Computed values

The reaction SiH3Cl(g) → SiH3* + Cl* (dissociative adsorption) at neighbouring atoms of two dimers in one row (bare Si and bare Si) on Si(001)-(2×1) with all other surface sites capped by H (surface supercell of 2.36 nm²) was studied in transition-state theory on HSE06-D3(BJ)//r²SCAN+rVV10 (remark: r2SCAN+rVV10 missed its lab check on barriers), where its log10 of the number of barrier crossings per second per free site from the gas at 1 Torr, 400 °C equals 3.7, its log10 of the number of barrier crossings per second per free site from the gas at 1 Torr, 600 °C equals 3.4, its log10 of the number of barrier crossings per second per free site from the gas at 1 Torr, 800 °C equals 3.2, its log10 of the number of barrier crossings per second per free site from the gas at 1 Torr, 1000 °C equals 3.1, its log10 of the rate coefficient in s⁻¹ for crossing the barrier out of the adsorbed state at 400 °C equals 10.6 and its log10 of the rate coefficient in s⁻¹ for crossing the barrier out of the adsorbed state at 600 °C equals 10.8.